DFT results

RPBE gives the Si adatom on Si/Ti-terminated Mn5Si3-type Ti5Si3(0001) (ideal cut, lowest-energy termination) (remark: the same calculation in r2SCAN missed its lab check on pure metals' adatoms; uses lower magnetic states in which it wasn't relaxed) a migration barrier of 1.47 eV, an activation energy of diffusion, formation plus migration (stoichiometric crystal at 300 °C) of 2.68 eV and a migration barrier counted from the lowest metastable state on its path of 1.11 eV.
r²SCAN ΔSCF predicts that a Si atom (bonded to 3 O at 1.66 to 1.78 Å and 1 W at 2.56 Å; 2.2 Å into the amorphous SiO2 from the electrode's outer plane) in a stack of metal-insulator-metal stack (amorphous SiO2, W(110) electrodes, O excess of 1.8 atoms/nm²) (remark: atoms' shifts narrowly missed their lab check; one small model of the interface; the stack has a lower, rebuilt form; the oxide's binding energies are probably too high) has a core-level Si 2p binding energy (from the Fermi level, calibrated to one measured line) of 101.27 eV.
ωB97M-V/C-PCM//B3LYP-D4 gives Ge-Si bond breaking by H2O in the water-solvated GeH(GeH3)(SiH3)-SiH3 cluster model of SiGe (adduct-free direct route in pure H₂O, 3 explicit waters in addition to the reactants) (remark: this method missed its lab check) a Gibbs energy of the reactant complex relative to the separated reactants (25 °C) of 32.4 kJ/mol, a Gibbs energy of the first transition state relative to the separated reactants (Ge-O forms and Ge-Si breaks, 25 °C) of 210.1 kJ/mol, a Gibbs energy of the intermediate relative to the separated reactants (with the bond broken and a new group on the center, 25 °C) of 208.4 kJ/mol and a Gibbs energy of the product complex relative to the separated reactants (25 °C) of 41.5 kJ/mol.
transition-state theory on r²SCAN-D4//PBE0-D3(BJ) gives the gas-phase reaction VO(OiPr)3 + HF → VOF(OiPr)2 + iPrOH (remark: not checked against measurements; the barrier from the reactants' complex may be much higher) a log10 of the rate per molecule in s⁻¹ under 100 Pa of the co-reactant (200 °C) of 2.5, a log10 of the rate per molecule in s⁻¹ under 100 Pa of the co-reactant (300 °C) of 2.6 and a log10 of the rate per molecule in s⁻¹ under 100 Pa of the co-reactant (400 °C) of 2.7.
r²SCAN ΔSCF on r²SCAN+rVV10 geometries predicts that a surface Hf atom (bonded to 6 O, and to O of the adsorbate; 3.0 Å below the adsorbate-free surface's top heavy atom) beside intact adsorbed H2O2 on a-HfO2 (6.7 OH/nm²) (0.84 nm⁻² coverage) (remark: its lab check passed, but had no case like this; one small patch, and a learned potential made the glass; less sure for a transition metal in a compound) has a core-level Hf 4f7/2 binding-energy shift (relative to the substrate's own line) of 0.36 eV, an initial-state part of the Hf 4f7/2 shift (relative to the substrate's own line) of 0.20 eV and a final-state (screening) part of the Hf 4f7/2 shift (relative to the substrate's own line) of 0.16 eV.
r2SCAN predicts that the F-decorated Ge dangling-bond defect (two Ge-Ge back bonds, one Ge-O back bond) close to the Ge(001)-Al2O3 interface (distance from interface 2 0.2 Å, within Ge, underside (001) face adjoining Al2O3) (remark: one site in one model; the site was built around H, so may be tight; a lower structure may be missing; not checked against measurements) has a binding energy (positive if bound) relative to interstitial F 7.1 Å into the Ge (Fermi level at the VBM of Ge) of 1.53 eV, a binding energy (positive if bound) relative to interstitial F 7.1 Å into the Ge (Fermi level at mid-gap of Ge) of 1.27 eV and a binding energy (positive if bound) relative to interstitial F 7.1 Å into the Ge (Fermi level at the CBM of Ge) of 1.00 eV.
HSE06 ΔSCF on r²SCAN+rVV10 geometries predicts that an S atom (bonded to H and C, and to Si of the surface) of intact adsorbed EtSH on clean Si(100)-p(2×2) with buckled dimers (0.85 nm⁻² coverage) (remark: its lab check passed, but had no case like this; at best metastable, as a reacted form is lower) has a core-level S 2p3/2 binding energy (from the vacuum level of the adsorbate-free surface, calibrated to one measured line) of 169.32 eV.
PBE0-D3(BJ)/SMD//B3LYP-D4 predicts that the aqueous reaction Si(NH2)3-N(SiH3)2 + H2PO4⁻ (Si–N scission, SiN_x cluster model) (3 extra explicit H2O, [etchant] = 1 M, associative pathway) (remark: this method missed its lab check) has a Gibbs energy of the reactant complex relative to the separated reactants (25 °C) of 1.2 kJ/mol, a Gibbs energy of the first transition state relative to the separated reactants (Si-O forms, 25 °C) of 39.1 kJ/mol, a Gibbs energy of the first intermediate relative to the separated reactants (adduct, 25 °C) of -16.7 kJ/mol, a Gibbs energy of the second transition state relative to the separated reactants (H transfer, 25 °C) of 10.6 kJ/mol, a Gibbs energy of the second intermediate relative to the separated reactants (adduct, 25 °C) of 9.5 kJ/mol and a Gibbs energy of the third transition state relative to the separated reactants (Si-N breaks, 25 °C) of 13.4 kJ/mol.
r2SCAN predicts that O-deficient, Gd-doped monoclinic ZrO2 (P21/c), 6.25% of cation sites holding Gd and 1.56% of O sites empty for charge neutrality (on a (001) polar-phase template at -3% epitaxial strain, in its own energetically favored orientation, one Zr30Gd2O63 quasirandom configuration) (remark: not checked against measurements; the monoclinic phase is strongly distorted) has a shortest edge of the pseudocubic cell of 4.946 Å, a middle edge of the pseudocubic cell of 5.133 Å and a longest edge of the pseudocubic cell of 5.498 Å.
transition-state theory on HSE06-D3(BJ)//r²SCAN+rVV10 gives the reaction C3H9Si* + H2 → C3H10Si + H* at a full inhibitor layer of (dimethylamino)trimethylsilane (bound by SiMe3(NMe2) + H* → SiC3H9* + C2H7N; 2.7 per nm²) on a-Al2O3 (7.2 OH/nm²) (1.11 nm² surface unit cell, gas-phase pressure of 10 Pa) (remark: r2SCAN+rVV10 missed its lab check on layers' densities and losses; one patch of a glass that a learned potential made; the slab has a lower form; with estimated vibrations) a log10 of the rate constant of the reaction from the adsorbed state in s⁻¹ (250 °C) of -12.7.
r²SCAN+rVV10 with PBEsol's Born charges and ε∞ gives Ruddlesden-Popper Sr3Ti2O7 ((001) film at 0% biaxial strain, space group I4/mmm, the ideal Ruddlesden-Popper cell's axes a ≤ b, single domain at 0 K and fixed strain) (remark: this method missed its lab check) a mean static permittivity of 101, a static permittivity normal to the film of 27.9, a static permittivity along a of 138, a static permittivity along b of 138 and a static permittivity along c of 27.9.
binary-encounter-Bethe (BEB) theory on Hartree-Fock orbitals with an ωB97M-V threshold predicts that gaseous GaMe2(OMe) (name: methoxodimethylgallium) (remark: not checked against measurements) has a peak total electron-impact ionization cross section of 13.1 Å² and an electron energy at the peak of the ionization cross section of 80 eV.
r²SCAN (VASP) gives Te_As at the (110) APB in GaAs (gallium(III) arsenide) (#216) (translated along the interface relative to the ideal geometry, total charge +1) a Bader charge of Te (on the site nearest the fault plane) of -0.3 e, a shortest Te-As distance (on the site nearest the fault plane) of 2.625 Å, a displacement of Te off its site (on the site nearest the fault plane) of 0.02 Å, a Bader charge of Te (far from the fault) of -0.5 e, a shortest Te-Ga distance (far from the fault) of 2.682 Å and a displacement of Te off its site (far from the fault) of 0.00 Å.
PBEsol gives orthorhombic Pca2₁ Hf0.5Zr0.5O2 ((001) film, -3% epitaxial strain, one Hf16Zr16O64 SQS supercell) (remark: not checked against measurements) a lattice constant a of 5.085 Å, a lattice constant b of 4.883 Å and a lattice constant c of 5.165 Å.
LAK with a full core hole on r²SCAN geometries gives an O atom (of a hydroxyl; neighbours Zn at 2.02 Å (which has 5 O), Zn at 2.03 Å (4 O), In at 2.45 Å (6 O); H at 0.973 Å; 0.97 Å from the defect) at interstitial H (charge +1; as a hydroxyl; nearest metals Zn at 2.4 Å, In at 2.5 Å, Zn at 2.5 Å, In at 2.6 Å and In at 2.6 Å) in amorphous mixed oxide of indium, gallium and zinc in the atomic proportions 4:2:3 (broadening = 1 eV, energy calibrated to expt. ZnO peak) (remark: such values missed their lab check; a learned potential made the glass) an onset of the O K-edge absorption (where the cross-section reaches 0.25 Mb) of 533.25 eV, a centroid of the O K-edge absorption (over 528 to 548 eV) of 539.21 eV, a peak energy of the O K-edge absorption (1st of 3 peaks) of 536.1 eV, a peak energy of the O K-edge absorption (2nd of 3 peaks) of 537.8 eV and a peak energy of the O K-edge absorption (3rd of 3 peaks) of 545.4 eV.
HSE06 ΔSCF on r²SCAN geometries gives an a-InGaZnO4 model prepared by cooling at 270 K/ps (free of defects) (remark: such values missed their lab check; a learned potential made the glass) a change in the mean binding-energy difference O 1s less Ga 2p (relative to crystalline β-Ga2O3, mean over 8 quenched samples) of -0.37 eV, a change in the mean binding-energy difference O 1s less Ga 2p (relative to crystalline β-Ga2O3, lowest of 8 quenched samples) of -0.52 eV, a change in the mean binding-energy difference O 1s less Ga 2p (relative to crystalline β-Ga2O3, highest of 8 quenched samples) of -0.27 eV, a scatter (1σ) of the change in the mean binding-energy difference O 1s less Ga 2p (over 8 quenched samples) of 0.08 eV, a change in the mean binding-energy difference O 1s less In 3d (relative to crystalline In2O3, mean over 8 quenched samples) of 0.07 eV and a change in the mean binding-energy difference O 1s less In 3d (relative to crystalline In2O3, lowest of 8 quenched samples) of -0.03 eV.
PBE0-D3(BJ)//ωB97X-D3(BJ) gives electron-impact cracking of IrH(PF3)3 gas to IrH(PF3)2⁺ + PF3 + 2e⁻ (remark: not checked against measurements) a thermochemical threshold energy at 0 K of 10.20 eV.
transition-state theory on r²SCAN+rVV10 predicts that a single H atom adsorbed on Pt(111) (remark: this method missed its lab check on barriers; the program warned about an electronic state) has a rate per path of hopping in the easiest direction (25 °C) of 3.6e+11 s⁻¹.
scalar-relativistic r²SCAN gives the Pd–Pd pair (neutral atoms, isolated) (Φ = V/VC, with VC the bare-nucleus Coulomb repulsion, lowest electronic state found) (remark: not checked against measurements) a screening function (1.4 Å apart) of 0.00159, a screening function (1.5 Å apart) of 0.00105, a screening function (1.6 Å apart) of 0.000664, a screening function (1.8 Å apart) of 0.000218, a screening function (2 Å apart) of 1.2e-05 and a screening function (2.2 Å apart) of -7.91e-05.
r2SCAN gives wurtzite AlN with In on 8.33% of the cation sites and Y on 8.33% of the cation sites (stress-free, one quasi-random Al40In4Y4N48 cell, single domain) (remark: not checked against measurements) an elastic constant C11 of 338 GPa, an elastic constant C12 of 136 GPa, an elastic constant C13 of 109 GPa, an elastic constant C33 of 325 GPa and an elastic constant C44 of 99 GPa.
r²SCAN+rVV10//rev-vdW-DF2 predicts that adsorbed SiBr3CH3 on W(110) (remark: the same calculation in rev-vdW-DF2 missed its lab check on binding energies) has a harmonic free energy of adsorption at 10 Pa (200 °C) of 0.19 eV, a harmonic free energy of adsorption at 10 Pa (300 °C) of 0.44 eV and a harmonic free energy of adsorption at 10 Pa (400 °C) of 0.69 eV.
r2SCAN predicts that a free-standing 1.16 nm thick (100) film of Ir (Fm-3m) (6 atomic layers, 300 K, current along [011], by projection on atomic spheres) has a share of the ballistic conductance (layer 1 from the top) of 19.2 %, a share of the ballistic conductance (layer 2 from the top) of 15.3 % and a share of the ballistic conductance (layer 3 from the top) of 15.5 %.
LDA gives La-doped wurtzite AlN with La on 25% of cation sites, filling adjacent (0001) planes one after another (Al36La12N48 supercell, cell shape and volume relaxed to zero stress) (remark: the same calculation in HSE06 missed its lab check) a calculated band gap (counting any defect levels) of 0.92 eV.
HSE06 (partly with r²SCAN force constants) + T-matrix and Boltzmann transport predicts that Cr on C's site in 4H-SiC (P63mc) (4H polytype, quasi-cubic (k) C site, charge +1, 3 unpaired electrons, Cr relaxed off the site, like an interstitial beside a vacancy, no free-carrier scattering, averaged over directions) (remark: the same calculation in r2SCAN missed its lab check on dopants that give free carriers; the defect's scattering is probably a little low; leaves out scattering by the defect's spin or reorientation; from a small supercell, whose images affect the defect strongly) has a threshold defect concentration (lowering the lattice thermal conductivity at 300 K by 10%) of 1.7e+18 cm⁻³ and a threshold defect concentration (lowering the lattice thermal conductivity at 300 K by 50%) of 3.2e+19 cm⁻³.